Relaxed structures from a DFT study of interstitial H near the interface of Si3N4 on the polar faces of Al0.25Ga0.75N

They can include metastable forms and reference structures, such as a clean host or a free molecule. Learned potentials proposed many of the starting structures, and made any amorphous part.

A periodic cell (Al20Ga55H22N146Si50, charge -1), relaxed in r2SCAN:
293
Lattice="11.4786 0 0 -0.4415 11.4701 0 -0.3003 -0.2072 23.7841" pbc="T T T"
H 7.274 10.285 0.032
N 10.22 1.191 0.476
N 0.05 6.633 0.546
N 9.174 4.403 0.674
N 3.842 2.727 0.799
N 0.755 3.528 0.846
N 2.125 8.902 0.848
N 10.572 9.682 0.828
N 4.309 11.088 0.782
N 6.065 5.079 0.887
N 8.317 7.357 0.926
N 5.239 8.057 0.923
N 1.655 0.417 0.966
N 7.061 1.899 1.003
N 3.098 5.822 0.984
N 7.484 10.384 1.016
Ga 8.792 2.491 1.274
Ga 10.144 7.855 1.329
Al 9.253 10.966 1.316
Ga 3.38 0.916 1.433
Al 0.422 1.681 1.352
Ga 5.731 3.186 1.359
Ga 10.949 4.874 1.398
Ga 1.786 7.055 1.387
Al 0.847 10.192 1.42
Ga 6.547 0.207 1.478
Ga 2.596 4.101 1.452
Ga 7.826 5.561 1.454
Al 4.764 6.288 1.476
Ga 6.993 8.603 1.549
Ga 3.9 9.338 1.496
N 9.232 10.938 3.24
N 0.367 1.754 3.274
N 8.826 2.524 3.289
N 10.973 4.85 3.316
N 10.105 7.844 3.296
N 0.864 10.077 3.332
N 6.527 0.168 3.421
N 3.501 0.957 3.387
N 5.664 3.311 3.366
N 2.583 4.053 3.408
N 7.84 5.543 3.389
N 4.818 6.34 3.405
N 1.732 7.118 3.387
N 3.895 9.32 3.427
N 6.953 8.601 3.462
Ga 1.694 0.449 3.912
Ga 7.007 2.005 3.893
Al 3.043 5.83 3.922
Ga 10.551 9.648 3.931
Ga 10.112 1.24 3.954
Ga 3.917 2.756 3.987
Ga 0.812 3.52 3.961
Ga 9.215 4.292 3.967
Al 6.088 5.05 3.961
Ga -0.032 6.611 3.994
Ga 8.337 7.334 3.982
Al 5.216 8.08 4.025
Al 2.139 8.857 4.002
Ga 7.466 10.417 3.986
Ga 4.339 11.138 4.05
N 1.697 0.462 5.893
N 10.105 1.224 5.907
N 6.994 1.955 5.895
N 3.896 2.751 5.937
N 0.777 3.545 5.923
N 9.259 4.303 5.92
N 6.109 5.044 5.859
N 2.996 5.844 5.856
N -0.03 6.559 5.949
N 8.339 7.361 5.922
N 5.193 8.135 5.906
N 2.166 8.854 5.906
N 10.54 9.651 5.886
N 7.431 10.45 5.938
N 4.366 11.129 6.002
Al 6.551 0.216 6.525
Ga 8.761 2.498 6.507
Ga 5.677 3.256 6.522
Ga 2.572 4.051 6.521
Al 10.987 4.803 6.528
Ga 7.873 5.557 6.497
Ga 4.776 6.318 6.511
Al 1.722 7.096 6.492
Ga 10.116 7.874 6.535
Ga 6.98 8.641 6.511
Al 3.894 9.367 6.532
Ga 0.834 10.149 6.549
Ga 9.217 10.915 6.55
Ga 3.454 0.967 6.566
Ga 0.39 1.74 6.559
N 6.538 0.218 8.435
N 10.995 4.793 8.424
N 7.826 5.557 8.436
N 1.726 7.1 8.384
N 3.921 9.331 8.421
N 3.421 1.004 8.531
N 0.419 1.703 8.533
N 8.758 2.504 8.456
N 5.632 3.286 8.489
N 2.611 4.009 8.486
N 4.828 6.318 8.477
N 10.107 7.914 8.479
N 6.946 8.627 8.456
N 0.846 10.195 8.525
N 9.214 10.916 8.502
Ga 9.199 4.314 9.026
Al 6.107 5.034 9.047
Ga -0.038 6.606 9.028
Ga 8.315 7.361 9.017
Al 5.222 8.092 9.03
Ga 10.088 1.239 9.109
Ga 6.981 2.001 9.089
Al 3.9 2.76 9.1
Ga 0.843 3.519 9.134
Ga 3.022 5.818 9.086
Ga 2.153 8.86 9.114
Ga 7.427 10.412 9.085
Ga 4.31 11.138 9.064
Al 1.718 0.456 9.171
Ga 10.56 9.695 9.194
N 6.126 5.006 10.943
N 8.341 7.386 10.925
N 5.209 8.093 10.916
N 3.901 2.769 11
N 9.192 4.319 10.95
N 2.963 5.848 11.034
N -0.02 6.647 10.951
N 7.428 10.417 11.047
N 4.26 11.054 11.006
N 1.683 0.457 11.094
N 10.065 1.301 11.054
N 7.037 1.986 11.062
N 0.815 3.499 11.133
N 2.177 8.81 11.081
N 10.556 9.759 11.212
Ga 10.964 4.872 11.526
Ga 6.462 0.174 11.591
Al 8.783 2.586 11.576
Ga 5.667 3.235 11.63
Ga 7.857 5.626 11.583
Ga 4.781 6.28 11.552
Ga 10.095 7.905 11.605
Ga 6.981 8.602 11.562
Al 3.925 9.274 11.606
Ga 3.471 0.973 11.71
Al 0.348 1.711 11.652
Al 1.667 7.075 11.676
Ga 2.602 4.063 11.777
Ga 9.127 11.031 11.759
Ga 0.941 10.121 11.87
H 0.217 1.514 13.227
H 3.7 1.127 13.284
N 6.088 0.022 13.421
N 8.937 2.956 13.38
N 5.004 6.125 13.447
N 6.975 8.294 13.449
N 10.786 5.21 13.45
N 8.067 5.779 13.5
N 1.387 7.155 13.545
N 9.985 7.825 13.497
N 2.944 4.295 13.647
N 4.051 8.704 13.553
N 5.569 3.156 13.724
N 9.017 0.004 13.798
N 1.565 9.831 13.808
H 6.541 3.41 13.939
H -0.025 4.542 13.872
Si 9.142 4.575 13.935
Si 8.387 7.425 14.012
Si 5.483 7.633 14.043
H 4.25 9.638 13.951
Si -0.22 6.849 14.117
Si 4.545 4.674 14.203
H 0.44 2.658 14.286
Si 2.376 8.347 14.314
H 9.316 10.98 14.352
Si 5.606 1.357 14.452
Si 6.951 11.194 14.485
Si 8.836 1.731 14.559
N 0.545 3.399 14.992
N 7.26 1.398 15.138
Si 2.164 3.915 15.111
Si 0.882 10.603 15.1
N 1.512 0.806 15.343
N 10.656 10.651 15.522
N 9.198 4.326 15.601
N 3.36 2.751 15.686
N 8.454 7.867 15.718
N 4.65 0.479 15.758
N 10.094 1.844 15.754
N 5.68 7.673 15.751
N 6.583 10.197 15.792
N 4.692 4.86 15.93
N -0.392 6.8 15.865
Si 10.613 3.463 16.024
N 2.794 8.052 15.999
Si -0.107 0.812 16.122
Si 3.01 1.187 16.109
H 9.034 5.114 16.214
N 1.94 5.268 16.234
Si 7.025 8.607 16.301
Si 4.359 7.941 16.745
N 1.267 10.024 16.741
Si 4.535 3.365 16.813
Si 9.798 7.591 16.753
Si 5.259 10.888 16.789
H 6.456 2.115 16.938
Si 0.492 5.76 17.003
Si 3.429 5.409 17.051
Si -0.383 10.206 17.146
N 4.226 9.591 17.367
N 11.077 4.211 17.463
Si 2.497 9.177 17.45
N 5.698 2.407 17.556
N 2.542 1.348 17.742
H 6.819 6.079 17.677
N -0.157 0.325 17.848
N 10.284 8.926 17.789
N 9.404 6.437 17.942
N 4.041 6.717 17.947
N 6.792 0.153 18.048
N 3.474 4.005 18.031
N 7.061 8.796 18.009
H 1.974 0.617 18.142
N 0.602 6.76 18.433
H 8.681 2.162 18.627
Si 7.925 5.999 18.644
Si 7.332 10.397 18.741
Si 2.692 2.704 18.759
Si 10.047 3.898 18.898
Si 5.792 1.338 19.031
N 9.638 2.217 18.963
N 8.349 4.432 19.167
Si 10.574 6.507 19.231
N 2.103 8.861 19.188
Si 10.343 0.691 19.264
N 8.959 10.685 19.344
Si 10.093 9.303 19.494
Si 6.505 8.14 19.575
Si 4.284 6.286 19.678
N 4.957 -0.133 19.822
N 3.971 2.193 19.784
Si 1.605 7.277 19.785
N 1.395 3.024 19.864
N 5.429 4.92 19.948
N 10.956 4.965 19.924
N 2.564 5.874 20.113
N 7.509 6.882 20.09
N 4.894 7.934 20.124
N 6.388 2.503 20.248
N 9.908 7.773 20.17
N 6.642 9.762 20.186
Si 7.107 4.061 20.297
N 2.137 0.325 20.359
N -0.039 9.899 20.443
Si 1.711 10.065 20.443
Si 1.168 4.659 20.48
Si 3.778 0.713 20.64
Si 4.842 3.415 20.556
Si 4.773 9.724 20.672
Si 1.112 1.586 20.912
N 10.973 0.937 20.977
H -0.399 10.715 20.954
Si 8.701 7.375 21.326
N 0.714 7.373 21.411
H 0.157 8.227 21.369
N 3.116 9.868 21.558
Si 7.258 10.098 21.782
N 8.367 0.289 22.022
N 7.411 4.373 21.968
N 4.191 3.74 22.09
N 0.789 4.824 22.191
N 9.575 6.044 22.218
N 8.218 8.757 22.176
H 7.557 0.847 22.316
N 4.065 0.957 22.315
N 5.525 10.146 22.275
Si 9.809 1.262 22.375
N 1.606 2.242 22.421
N 10.121 3.035 22.383
H 5.474 5.881 22.441
Si -0.145 6.243 22.503
Si 8.962 4.411 22.666
Si 4.044 10.838 22.814
Si 3.364 2.425 22.857
Si 0.358 3.345 22.904
Si 5.74 4.473 22.893
H 5.995 3.034 23.255
H 1.902 8.674 23.61
H 10.219 9.453 23.588
H 7.947 7.287 23.698
H 4.971 7.872 23.684

A periodic cell (Al20Ga55H22N146Si50, charge -1), relaxed in r2SCAN:
293
Lattice="11.4786 0 0 -0.4415 11.4701 0 -0.3003 -0.2072 23.7841" pbc="T T T"
H 7.192 10.35 0.035
N 10.181 1.192 0.497
N 0.017 6.606 0.51
N 9.137 4.395 0.655
N 6.036 5.026 0.708
N 3.802 2.676 0.784
N 0.715 3.502 0.829
N 2.091 8.893 0.839
N 10.528 9.672 0.814
N 4.261 11.122 0.765
N 6.97 1.983 0.89
N 3.071 5.788 0.926
N 8.268 7.361 0.902
N 5.206 8.049 0.903
N 1.601 0.405 0.96
N 7.424 10.427 1.016
Ga 8.732 2.498 1.242
Ga 1.761 7.042 1.336
Ga 10.108 7.84 1.296
Al 9.214 10.962 1.301
Ga 6.493 0.276 1.444
Al 0.373 1.669 1.363
Ga 5.646 3.208 1.369
Ga 2.544 4.077 1.418
Ga 10.915 4.865 1.368
Ga 7.784 5.56 1.394
Al 4.735 6.266 1.411
Al 0.805 10.173 1.406
Ga 3.316 0.893 1.451
Ga 6.956 8.626 1.527
Ga 3.863 9.342 1.477
N 9.196 10.937 3.226
N 0.331 1.754 3.276
N 8.773 2.52 3.257
N 5.62 3.333 3.342
N 10.936 4.846 3.289
N 7.791 5.545 3.335
N 4.794 6.335 3.347
N 1.709 7.112 3.349
N 10.075 7.839 3.269
N 0.828 10.075 3.321
N 6.492 0.203 3.387
N 3.459 0.959 3.389
N 2.547 4.053 3.376
N 6.919 8.614 3.44
N 3.868 9.33 3.408
Ga 1.651 0.443 3.915
Ga 10.068 1.241 3.937
Ga 6.967 2.025 3.899
Ga 0.775 3.523 3.947
Ga 9.173 4.295 3.931
Al 3.014 5.829 3.892
Ga 8.304 7.338 3.946
Ga 10.514 9.645 3.914
Ga 3.872 2.762 3.978
Al 6.056 5.064 3.951
Ga -0.059 6.61 3.965
Al 5.186 8.083 3.993
Al 2.108 8.855 3.977
Ga 7.427 10.434 3.96
Ga 4.311 11.146 4.034
N 6.08 5.055 5.841
N 2.972 5.851 5.827
N 1.666 0.467 5.888
N 10.07 1.234 5.891
N 6.96 1.97 5.884
N 3.867 2.76 5.921
N 0.748 3.554 5.906
N 9.227 4.312 5.886
N -0.056 6.566 5.923
N 8.31 7.368 5.89
N 5.163 8.14 5.877
N 2.139 8.86 5.882
N 10.508 9.658 5.869
N 7.397 10.464 5.914
N 4.34 11.139 5.984
Al 6.522 0.226 6.517
Ga 0.358 1.748 6.547
Ga 8.733 2.511 6.497
Ga 5.645 3.27 6.517
Ga 2.542 4.062 6.508
Al 10.957 4.813 6.506
Ga 7.848 5.569 6.479
Ga 4.747 6.33 6.498
Al 1.695 7.104 6.472
Ga 10.087 7.88 6.515
Ga 6.952 8.651 6.486
Al 3.865 9.375 6.512
Ga 0.804 10.15 6.537
Ga 9.186 10.922 6.535
Ga 3.426 0.974 6.556
N 6.514 0.234 8.423
N 8.735 2.519 8.443
N 10.969 4.807 8.403
N 7.804 5.572 8.415
N 1.701 7.113 8.364
N 6.925 8.642 8.432
N 3.897 9.347 8.402
N 3.398 1.017 8.519
N 0.395 1.715 8.518
N 5.608 3.301 8.477
N 2.587 4.022 8.47
N 4.804 6.334 8.46
N 10.083 7.925 8.458
N 0.822 10.204 8.511
N 9.191 10.928 8.487
Ga 9.176 4.331 9.016
Al 6.086 5.05 9.034
Ga -0.063 6.619 9.016
Ga 8.293 7.376 9.005
Al 5.201 8.112 9.013
Ga 10.065 1.251 9.1
Ga 6.958 2.016 9.082
Al 3.875 2.774 9.092
Ga 0.817 3.533 9.121
Ga 2.996 5.832 9.072
Ga 2.13 8.874 9.106
Ga 7.404 10.426 9.075
Ga 4.288 11.152 9.06
Al 1.694 0.467 9.16
Ga 10.537 9.706 9.186
N 9.172 4.342 10.937
N 6.111 5.027 10.925
N -0.038 6.665 10.938
N 8.325 7.405 10.913
N 5.195 8.124 10.896
N 10.049 1.315 11.043
N 3.881 2.789 10.99
N 2.942 5.868 11.015
N 7.41 10.439 11.036
N 4.246 11.076 11.001
N 1.663 0.47 11.079
N 7.02 2.007 11.053
N 0.794 3.515 11.119
N 2.16 8.831 11.073
N 10.539 9.773 11.206
Ga 10.946 4.89 11.52
Ga 4.764 6.311 11.517
Ga 6.446 0.195 11.594
Al 0.333 1.724 11.645
Al 8.77 2.607 11.563
Ga 5.648 3.257 11.62
Ga 7.839 5.649 11.583
Ga 10.077 7.92 11.608
Ga 6.97 8.623 11.556
Al 3.908 9.295 11.602
Ga 3.449 0.991 11.706
Al 1.648 7.095 11.668
Ga 2.579 4.084 11.766
Ga 9.112 11.045 11.755
Ga 0.926 10.139 11.881
H 0.228 1.516 13.224
H 3.649 1.139 13.274
N 6.088 0.059 13.43
N 8.953 2.975 13.361
N 10.779 5.229 13.443
N 4.997 6.178 13.399
N 6.976 8.333 13.444
N 8.058 5.804 13.499
N 1.371 7.181 13.532
N 9.974 7.844 13.502
N 4.041 8.737 13.544
N 2.916 4.338 13.633
N 5.563 3.201 13.715
N 9.023 0.011 13.793
N 1.563 9.859 13.827
H 6.534 3.475 13.914
H -0.03 4.561 13.864
Si 9.136 4.596 13.927
H 4.228 9.67 13.947
Si 8.377 7.455 14.03
Si 5.479 7.675 14.029
Si -0.229 6.866 14.121
Si 4.514 4.746 14.158
H 0.446 2.684 14.281
Si 2.363 8.361 14.321
H 9.325 10.992 14.348
Si 5.634 1.403 14.462
Si 8.867 1.746 14.536
Si 6.954 11.219 14.497
N 0.552 3.419 14.992
N 7.291 1.436 15.121
Si 2.172 3.937 15.12
Si 0.921 10.631 15.146
N 1.566 0.838 15.416
N 10.691 10.693 15.542
N 9.188 4.334 15.589
N 10.113 1.853 15.735
N 3.413 2.801 15.669
N 5.682 7.711 15.73
N 8.447 7.905 15.74
N 4.693 0.562 15.792
N 6.586 10.258 15.831
N 4.653 4.982 15.862
N -0.398 6.799 15.867
Si 10.605 3.474 16.017
N 2.765 8.015 15.991
Si -0.076 0.848 16.137
Si 3.067 1.25 16.154
H 9.012 5.111 16.214
N 1.933 5.228 16.298
Si 7.009 8.651 16.326
H 6.701 2.37 16.66
Si 4.635 3.488 16.702
Si 4.343 7.941 16.714
Si 9.804 7.611 16.769
N 1.277 10.023 16.782
Si 5.223 10.909 16.817
Si 0.473 5.745 17.018
Si 3.432 5.435 17.074
Si -0.37 10.241 17.172
N 5.995 2.722 17.321
N 4.194 9.592 17.278
N 11.049 4.196 17.466
Si 2.496 9.154 17.491
H 6.875 6.135 17.634
N 2.704 1.395 17.811
N 10.285 8.956 17.799
N -0.109 0.387 17.862
N 3.673 4.013 18.032
N 9.427 6.457 17.959
N 4.032 6.748 17.952
N 6.972 8.87 18.025
N 6.643 0.218 18.136
H 2.024 0.737 18.17
N 0.611 6.744 18.429
Si 6.045 1.757 18.744
Si 7.927 6.046 18.658
Si 7.28 10.454 18.815
Si 3.041 2.708 18.867
Si 10.017 3.911 18.905
N 9.622 2.236 19.008
N 8.364 4.513 19.25
N 2.095 8.792 19.23
Si 10.366 0.72 19.256
Si 10.598 6.492 19.253
N 8.965 10.733 19.318
H 8.714 2.231 19.493
Si 10.095 9.315 19.509
Si 6.471 8.187 19.61
N 4.465 1.929 19.695
Si 4.361 6.178 19.658
Si 1.625 7.211 19.785
N 4.164 10.63 19.797
N 1.701 2.998 19.937
N 11.025 4.922 19.913
N 5.559 5.042 19.906
N 6.81 2.436 20.124
N 2.595 5.814 20.103
N 7.537 6.967 20.075
Si 6.954 4.178 20.23
N 4.888 7.813 20.217
N 9.94 7.773 20.194
N 6.721 9.75 20.239
N 2.17 0.283 20.329
Si 3.857 0.463 20.35
Si 1.258 4.621 20.463
N -0.032 9.891 20.464
Si 1.738 10.002 20.486
Si 1.198 1.555 20.902
Si 4.492 9.388 20.863
N 11.029 0.95 20.986
H -0.367 10.725 20.959
Si 8.703 7.367 21.315
Si 5.549 2.159 21.374
N 0.717 7.299 21.401
H 0.191 8.174 21.372
Si 7.238 10.002 21.821
N 2.92 9.641 21.866
N 7.279 4.336 22.013
N 8.425 0.169 22.063
N 4.16 0.912 22.093
N 4.637 3.4 22.225
N 0.802 4.764 22.177
N 9.544 5.976 22.176
H 7.613 0.768 22.285
H 5.209 6.065 22.348
N 8.2 8.672 22.265
N 5.453 9.98 22.326
Si 9.822 1.21 22.376
H 6.451 1.61 22.384
N 1.644 2.204 22.442
N 10.07 2.998 22.375
Si -0.164 6.178 22.459
Si 8.904 4.379 22.648
Si 5.688 4.718 22.7
Si 3.377 2.349 22.842
Si 3.987 10.748 22.808
Si 0.341 3.302 22.884
H 1.908 8.72 23.599
H 10.172 9.441 23.573
H 7.918 7.367 23.676
H 4.944 7.929 23.668

A periodic cell (Al20Ga55H22N146Si50, net moment 1 μB), relaxed in r2SCAN:
293
Lattice="11.4786 0 0 -0.4415 11.4701 0 -0.3003 -0.2072 23.7841" pbc="T T T"
H 7.226 10.32 0.047
N 10.161 1.264 0.481
N 0.049 6.646 0.535
N 9.182 4.418 0.689
N 6.998 1.973 0.791
N 3.846 2.717 0.842
N 6.102 5.027 0.768
N 2.122 8.909 0.844
N 10.554 9.704 0.812
N 4.292 11.079 0.785
N 1.624 0.433 0.944
N 0.791 3.549 0.859
N 8.31 7.376 0.932
N 5.249 8.047 0.92
N 3.113 5.816 0.954
N 7.454 10.427 1.023
Al 0.393 1.706 1.343
Ga 8.747 2.514 1.258
Ga 10.142 7.872 1.327
Al 9.242 11.003 1.296
Ga 6.518 0.284 1.448
Ga 3.35 0.902 1.443
Ga 5.699 3.19 1.401
Ga 10.963 4.88 1.401
Ga 7.846 5.58 1.449
Ga 1.796 7.056 1.377
Al 0.834 10.204 1.414
Ga 2.603 4.107 1.474
Al 4.776 6.274 1.452
Ga 3.901 9.33 1.505
Ga 6.992 8.629 1.56
N 9.225 10.952 3.224
N 0.356 1.769 3.268
N 8.786 2.529 3.266
N 10.968 4.857 3.315
N 10.108 7.855 3.291
N 0.861 10.088 3.324
N 6.522 0.215 3.387
N 3.489 0.963 3.388
N 5.666 3.329 3.36
N 2.586 4.066 3.418
N 7.829 5.556 3.374
N 4.831 6.337 3.376
N 1.74 7.121 3.374
N 3.897 9.326 3.429
N 6.95 8.622 3.465
Ga 1.679 0.459 3.92
Ga 10.097 1.254 3.941
Ga 6.999 2.024 3.942
Al 3.048 5.84 3.93
Ga 10.544 9.663 3.927
Ga 3.908 2.761 3.995
Ga 0.808 3.529 3.966
Ga 9.206 4.298 3.957
Al 6.092 5.064 3.978
Ga -0.03 6.62 3.993
Ga 8.338 7.351 3.979
Al 5.218 8.085 4.022
Al 2.135 8.866 3.999
Ga 7.458 10.445 3.973
Ga 4.338 11.15 4.043
N 1.693 0.47 5.894
N 10.098 1.236 5.896
N 6.988 1.966 5.911
N 3.898 2.758 5.936
N 0.777 3.553 5.923
N 9.255 4.309 5.907
N 6.109 5.05 5.864
N 3.001 5.854 5.855
N -0.029 6.568 5.944
N 8.339 7.368 5.916
N 5.192 8.137 5.9
N 2.163 8.862 5.901
N 10.536 9.662 5.88
N 7.424 10.465 5.925
N 4.368 11.137 5.992
Al 6.548 0.221 6.536
Ga 8.764 2.508 6.517
Ga 5.671 3.267 6.541
Ga 2.571 4.06 6.525
Al 10.985 4.811 6.526
Ga 7.876 5.566 6.501
Ga 4.776 6.327 6.523
Al 1.722 7.104 6.495
Ga 10.116 7.883 6.534
Ga 6.979 8.652 6.507
Al 3.893 9.373 6.529
Ga 9.212 10.926 6.545
Ga 3.452 0.972 6.568
Ga 0.385 1.747 6.561
Ga 0.831 10.155 6.551
N 6.537 0.222 8.44
N 10.993 4.798 8.422
N 7.828 5.561 8.437
N 1.727 7.104 8.385
N 3.922 9.336 8.418
N 3.422 1.009 8.53
N 0.419 1.708 8.533
N 8.759 2.509 8.459
N 5.632 3.291 8.498
N 2.612 4.014 8.487
N 4.829 6.322 8.481
N 10.108 7.919 8.476
N 6.946 8.633 8.451
N 0.847 10.2 8.525
N 9.213 10.922 8.497
Ga 9.201 4.319 9.032
Ga -0.038 6.61 9.029
Ga 8.316 7.367 9.017
Al 5.223 8.098 9.033
Ga 10.089 1.243 9.114
Ga 6.982 2.004 9.096
Al 3.899 2.764 9.107
Ga 0.843 3.524 9.136
Al 6.109 5.04 9.055
Ga 3.022 5.822 9.093
Ga 2.154 8.865 9.115
Ga 7.429 10.415 9.087
Ga 4.31 11.141 9.069
Al 1.718 0.461 9.173
Ga 10.56 9.701 9.192
N 6.129 5.008 10.948
N 8.343 7.388 10.926
N 5.211 8.094 10.919
N 3.903 2.771 11.006
N 9.194 4.319 10.956
N 2.965 5.848 11.04
N -0.018 6.649 10.952
N 7.431 10.417 11.049
N 4.263 11.056 11.01
N 1.688 0.461 11.1
N 10.069 1.302 11.059
N 7.04 1.986 11.068
N 0.818 3.502 11.136
N 2.179 8.813 11.083
N 10.558 9.762 11.212
Ga 10.967 4.874 11.529
Ga 6.465 0.173 11.593
Al 8.786 2.585 11.583
Ga 5.671 3.235 11.633
Ga 7.861 5.627 11.586
Ga 4.783 6.279 11.558
Ga 10.098 7.908 11.604
Ga 6.983 8.603 11.565
Al 3.928 9.274 11.609
Ga 3.478 0.976 11.714
Al 0.352 1.714 11.658
Al 1.669 7.077 11.677
Ga 2.604 4.064 11.785
Ga 9.13 11.032 11.759
Ga 0.943 10.123 11.87
H 0.227 1.514 13.236
H 3.734 1.134 13.294
N 6.091 0.01 13.424
N 8.938 2.952 13.39
N 10.791 5.209 13.456
N 8.072 5.777 13.502
N 5.005 6.116 13.455
N 1.392 7.157 13.548
N 9.989 7.826 13.497
N 6.977 8.29 13.453
N 4.054 8.7 13.558
N 5.575 3.147 13.726
N 2.953 4.28 13.658
N 9.018 0.003 13.806
N 1.57 9.837 13.816
H 6.548 3.395 13.944
H -0.018 4.543 13.873
Si 9.146 4.572 13.938
Si 8.392 7.422 14.008
Si 5.486 7.625 14.043
H 4.258 9.634 13.952
Si -0.216 6.85 14.116
Si 4.556 4.66 14.21
H 0.443 2.654 14.291
Si 2.379 8.349 14.316
Si 5.595 1.345 14.446
H 9.317 10.977 14.357
Si 6.953 11.189 14.488
Si 8.833 1.727 14.568
N 0.551 3.393 15
N 7.253 1.39 15.148
Si 2.172 3.902 15.119
Si 0.885 10.605 15.108
N 1.516 0.807 15.379
N 10.659 10.649 15.532
N 9.204 4.327 15.606
N 3.366 2.74 15.709
N 8.46 7.862 15.716
N 4.65 0.464 15.772
N 10.091 1.843 15.77
N 5.683 7.662 15.755
N 6.585 10.184 15.794
N 4.711 4.835 15.942
N -0.383 6.805 15.869
Si 10.619 3.463 16.026
N 2.8 8.052 16.006
Si -0.11 0.809 16.136
Si 3.015 1.179 16.144
H 9.054 5.126 16.208
N 1.951 5.259 16.245
Si 7.03 8.594 16.295
Si 4.364 7.932 16.747
N 1.27 10.02 16.747
Si 4.54 3.344 16.837
Si 9.802 7.591 16.75
Si 5.26 10.866 16.782
H 6.424 2.062 16.936
Si 3.445 5.393 17.049
Si 0.501 5.763 17.004
Si -0.379 10.199 17.153
Si 2.5 9.172 17.449
N 4.236 9.577 17.388
N 11.082 4.218 17.465
N 5.691 2.363 17.585
H 6.827 6.011 17.634
N 2.584 1.353 17.792
N 10.277 8.927 17.803
N -0.155 0.313 17.861
N 9.405 6.434 17.939
N 4.057 6.7 17.946
N 6.831 0.114 18.05
N 7.072 8.768 18.01
N 3.497 4.007 18.055
H 2.011 0.626 18.192
H 8.768 2.154 18.44
N 0.602 6.764 18.44
Si 7.927 5.967 18.61
Si 2.682 2.732 18.797
Si 7.351 10.357 18.756
N 9.648 2.213 18.948
Si 10.075 3.893 18.903
Si 5.889 1.275 19.021
N 8.365 4.418 19.184
Si 10.567 6.522 19.231
N 2.094 8.868 19.188
Si 10.358 0.697 19.272
N 8.953 10.689 19.387
Si 10.081 9.303 19.505
Si 6.486 8.098 19.556
Si 4.269 6.26 19.667
N 4.963 -0.092 19.828
N 1.325 3.045 19.835
Si 1.606 7.283 19.788
N 10.943 4.984 19.933
N 3.848 2.279 19.958
N 5.427 4.889 20.015
N 2.564 5.871 20.116
N 7.481 6.822 20.06
N 4.878 7.903 20.123
N 6.417 2.468 20.234
N 9.87 7.775 20.181
N 6.623 9.718 20.186
Si 7.129 4.04 20.296
N 2.122 0.334 20.375
Si 1.684 10.077 20.435
Si 1.145 4.673 20.47
N -0.061 9.907 20.457
Si 4.911 3.358 20.618
Si 3.762 0.729 20.66
Si 4.729 9.699 20.655
Si 1.115 1.621 20.919
N 10.968 0.981 20.978
H -0.418 10.729 20.965
Si 8.671 7.281 21.309
N 0.701 7.391 21.398
H 0.15 8.248 21.355
N 3.091 9.866 21.534
H 8.442 1.81 21.562
Si 7.163 9.885 21.815
N 7.382 4.328 22.032
N 0.846 4.876 22.188
N 9.576 6.014 22.208
N 8.064 8.543 22.229
N 8.461 -0.062 22.268
N 4.072 0.925 22.337
Si 9.746 1.369 22.313
N 4.531 3.632 22.273
N 5.466 10.049 22.282
N 1.693 2.315 22.401
N 10.23 3.129 22.423
H 5.487 6.13 22.388
Si -0.138 6.257 22.497
Si 9.003 4.409 22.699
H 7.755 0.443 22.826
Si 5.789 4.744 22.798
Si 4.013 10.801 22.819
Si 3.439 2.406 22.906
Si 0.436 3.404 22.919
H 1.899 8.682 23.607
H 10.236 9.483 23.571
H 7.939 7.36 23.703
H 4.984 7.908 23.683
